Simulation summary

## cubic TiN (100) covered by hexagonal PtSn (10-11)
r2SCAN+rVV10 results
work of separation: 2.10 J m-2
closest atomic contact across the interface: 2.04 Å
contact potential difference Φ(PtSn) − Φ(TiN): 2.00 eV

## cubic Nb (110) covered by orthorhombic CaZrO3 (001)
r2SCAN+rVV10 results
remark: this method missed its lab check
out-of-plane high-frequency dielectric constant of the film: 4.29

## cubic CrN (100) on tetragonal InGaAs2 (001) [zincblende (100)]
r2SCAN+rVV10 with HSE06 band edges results
valence band offset E_v(CrN) − E_v(InGaAs2): -0.69 eV
conduction band offset E_c(CrN) − E_c(InGaAs2): 0.37 eV

## monoclinic Lu2WO6 (001) covered by cubic Nb3Te (110)
r2SCAN+rVV10 results
remark: this method failed a lab check: work of separation
work of separation: 3.38 J m-2

## TiRh3 on top of c-BN (001)
r2SCAN with HSE06 band edges results
remark: this method failed its lab check
E_c − E_F at the interface: 3.80 eV
E_F − E_v at the interface: 1.98 eV

## VPd3 on Si(110)
r2SCAN with HSE06 band edges results
remark: this method failed its lab check
E_c − E_F at the interface: 0.57 eV
E_F − E_v at the interface: 0.55 eV

## cubic Ag2O (110) covered by tetragonal CoPt (100)
r2SCAN+rVV10 results
closest atomic contact across the interface: 1.85 Å
potential step due to the interface dipole: 0.62 eV

## tetragonal CaGeN2 (001) on cubic AlP (100)
r2SCAN+rVV10 with HSE06 band edges results
valence band offset E_v(CaGeN2) − E_v(AlP): -0.74 eV
conduction band offset E_c(CaGeN2) − E_c(AlP): 1.00 eV

## orthorhombic Sr2PdO3 (001) with a cubic NdCd (110) overlayer
r2SCAN+rVV10 with HSE06 band edges results
remark: this method failed a lab check: a barrier's change between two metals on one substrate; 4f levels left out
E_c − E_F at the interface: 0.39 eV
E_F − E_v at the interface: 1.64 eV

## SrTiO3/BaTiO3 heterostructure, strained to BaTiO3 (001)
a dielectric-dependent hybrid+SOC results
valence band offset E_v(SrTiO3) − E_v(BaTiO3): -0.016 eV
computed E_g(SrTiO3): 3.366 eV
computed E_g(BaTiO3): 3.187 eV
observed: the interface of SrTiO3 with BaTiO3: valence band offset = 0 eV (in size)

## NiGa on top of ZnO (000-1)
r2SCAN results
interfacial energy γ: 1.13 J m-2

## Au(001) on PdSi(111) (MnP structure)
r2SCAN+rVV10 results
work of separation: 2.30 J m-2
work of adhesion (lesser of the work of separation and twice the metal surface energy): 2.30 J m-2
equilibrium contact angle: 49 deg
equilibrium interfacial distance d_0: 1.74 Å

## cubic AlP (110) on tetragonal ZnSnP2 (110)
r2SCAN+rVV10 with HSE06 band edges results
remark: not checked against measurements
valence band offset E_v(AlP) − E_v(ZnSnP2): -0.87 eV
conduction band offset E_c(AlP) − E_c(ZnSnP2): -0.32 eV

## Fd-3m NdMg2(110) on Pca21 HfO2(110)
r2SCAN+rVV10 results
closest atomic contact across the interface: 2.02 Å
potential step due to the interface dipole: 0.77 eV

## tetragonal MgF2 (100) covered by cubic Fe (110)
r2SCAN+rVV10 results
remark: this method failed a lab check: work of separation
work of separation: 0.60 J m-2

## Pt on top of GaAs (110)
r2SCAN results
interfacial energy γ: -0.86 J m-2

## Tl (0001) bonded to Ga-terminated Ti2GaC (0001)
r2SCAN+rVV10 results
work of separation: 1.23 J m-2
work of adhesion (lesser of the work of separation and twice the metal surface energy): 0.94 J m-2
equilibrium contact angle: 0 deg
equilibrium interfacial distance d_0: 2.58 Å

## Rh (001) bonded to CaTiO3 (100)
r2SCAN+rVV10 with HSE06 band edges results
E_c − E_F at the interface: 0.47 eV

## I4/mmm BaO2(001) on R-3m KSmS2(10-14)
r2SCAN+rVV10 results
work of separation: 0.50 J m-2
closest atomic contact across the interface: 2.39 Å
potential step due to the interface dipole: -0.63 eV

## PbSnO3/Y0.5La0.5ScO3 heterostructure, strained to Y0.5La0.5ScO3 (001)
a dielectric-dependent hybrid+SOC results
valence band offset E_v(PbSnO3) − E_v(Y0.5La0.5ScO3): 0.382 eV
computed E_g(PbSnO3): 3.179 eV
computed E_g(Y0.5La0.5ScO3): 6.313 eV

## P21/m HfSe3(001) on Cmcm Ta3N5(001)
r2SCAN+rVV10 results
work of separation: 0.51 J m-2
closest atomic contact across the interface: 2.94 Å
potential step due to the interface dipole: -0.49 eV

## cubic SrTiO3 (110) on cubic ScAuSn (110)
r2SCAN+rVV10 with HSE06 band edges results
valence band offset E_v(SrTiO3) − E_v(ScAuSn): -3.39 eV
conduction band offset E_c(SrTiO3) − E_c(ScAuSn): -0.21 eV

## Cr3Si on top of Si (110), with segregated Se
r2SCAN with HSE06 band edges results
remark: this method failed its lab check
E_c − E_F at the interface: 0.32 eV
E_F − E_v at the interface: 0.80 eV

## orthorhombic Si2N2O (110) covered by orthorhombic ZrSi (001)
r2SCAN+rVV10 results
remark: this method failed a lab check: work of separation
work of separation: 2.03 J m-2

## Ni (111) bonded to YF3 (010)
r2SCAN+rVV10 with HSE06 band edges results
E_c − E_F at the interface: 3.92 eV

## interface between Ta3Zr and a-ZrO2
r2SCAN with HSE06 band edges results
remark: a learned potential made the glass; doubtful
E_F − E_v at the interface: 4.053 eV

## tetragonal Ca4P2O (001) covered by cubic ZrIr3 (100)
r2SCAN+rVV10 results
closest atomic contact across the interface: 2.46 Å
potential step due to the interface dipole: 2.98 eV

## Mg(0001) on Sc2O3(110) (bixbyite structure)
r2SCAN+rVV10 results
remark: this method failed a lab check: a work of adhesion's change between two substrates
work of separation: 0.84 J m-2
work of adhesion (lesser of the work of separation and twice the metal surface energy): 0.84 J m-2
equilibrium contact angle: 75 deg

## interface between Co3Hf and a-ZrO2
r2SCAN with HSE06 band edges results
remark: a learned potential made the glass; doubtful
E_F − E_v at the interface: 3.905 eV

## Fm-3m Th(111) on Ia-3 Gd2O3(110)
r2SCAN+rVV10 results
remark: this method failed a lab check: work of separation
work of separation: 1.57 J m-2

## rhombohedral BaGeF6 (01-12) with a cubic FeCo (110) overlayer
r2SCAN+rVV10 with HSE06 band edges results
remark: this method failed a lab check: a barrier's change between two metals on one substrate
E_c − E_F at the interface: 1.96 eV
E_F − E_v at the interface: 6.59 eV

## TaNi2Ga on top of ZnTe (110)
r2SCAN results
interfacial energy γ: 1.10 J m-2